Al (Fm$\bar{3}$m), substitutional Ga on the Al site at the (111) intrinsic stacking fault by DFT-r2SCAN (remark: not checked against measurements) => ΔE$_{seg}$ (site adjacent to the fault plane, nearest position, negative = segregation favored) -0.030 eV
diffusion of the Si self-interstitial in bulk C54 TiSi2 by r2SCAN+rVV10 (remark: the same calculation in r2SCAN missed its lab check) => activation energy for migration 0.07 eV